DFT results

crystal; case; method; remark; result
a-GaZnO (Ga:Zn = 5:1); "Ga atom (bonded to 4 O; 3.16 Å from the defect) at an O vacancy (charge 0; the missing O was bonded to 2 Ga and 1 Zn; nearest metals Ga at 1.6 Å, Ga at 1.6 Å, Zn at 2.3 Å, Ga at 2.9 Å and Ga at 3.2 Å)"; LAK on r2SCAN geometries; "such values missed their lab check; a learned potential made the glass"; ⁷¹Ga C_Q -11.1 MHz
amorphous phase of In-Ga-Zn-O with 1:4:1 cation stoichiometry; "Ga atom (bonded to 4 O; 3.60 Å from the defect) at an O vacancy (charge 0; the missing O was bonded to 3 Ga; nearest metals Ga at 1.4 Å, Ga at 1.7 Å, Ga at 2.4 Å, Ga at 3.5 Å and In at 3.6 Å)"; HSE06 on r2SCAN geometries; "such values missed their lab check; a learned potential made the glass"; ⁷¹Ga C_Q -18.5 MHz
a-InGaO (In:Ga = 1:5); Ga atom (bonded to 4 O at 1.82 to 1.89 Å) (the 3rd highest in coupling of 4 such), non-defective cell, melt-quench realization 4; DFT (r2SCAN); "such values missed their lab check; a learned potential made the glass; the sign means little, as η is near 1"; "⁷¹Ga C_Q 13.6 MHz; EFG asymmetry parameter η 0.95"
Ga2O3 in the amorphous phase; "Ga atom (bonded to 4 O; 3.77 Å from the defect) at an O vacancy (charge +2; the missing O was bonded to 2 Ga; nearest metals Ga at 2.5 Å, Ga at 2.9 Å, Ga at 3.2 Å, Ga at 3.4 Å and Ga at 3.6 Å)"; LAK on r2SCAN geometries; "such values missed their lab check; a learned potential made the glass; includes a lasting rearrangement of the glass"; ⁷¹Ga C_Q -18.0 MHz
a-GaZnO (Ga:Zn = 2:1); Ga atom (bonded to 4 O at 1.80 to 1.94 Å), non-defective cell, melt-quench realization 6; DFT (r2SCAN); "such values missed their lab check; a learned potential made the glass"; "⁷¹Ga C_Q 20.8 MHz; EFG asymmetry parameter η 0.87"
a-GaZnO (Ga:Zn = 1:1); "Ga atom (bonded to 5 O; 3.38 Å from the defect) at an O vacancy holding two H (charge 0; as two H on metals; the missing O was bonded to 2 Ga and 1 Zn; nearest metals Ga at 1.7 Å, Ga at 2.0 Å, Zn at 2.4 Å, Zn at 3.0 Å and Zn at 3.3 Å)"; LAK on r2SCAN geometries; "such values missed their lab check; a learned potential made the glass"; ⁷¹Ga C_Q -19.2 MHz
a-InGaO (In:Ga = 1:2); "Ga atom (bonded to 4 O; 3.88 Å from the defect) (the higher in coupling of 2 such) at an O vacancy holding two H (charge +2; as one H on metal and a hydroxyl; the missing O was bonded to 3 Ga; nearest metals Ga at 2.0 Å, Ga at 2.1 Å, Ga at 2.3 Å, Ga at 2.8 Å and Ga at 3.1 Å)"; HSE06 on r2SCAN geometries; "such values missed their lab check; a learned potential made the glass"; ⁷¹Ga C_Q 11.5 MHz